Compound	Space group	Method	Shear modulus [GPa]	Tensile modulus [GPa]
Hf2AlB	P63/mmc	DFT-r2SCAN	75	185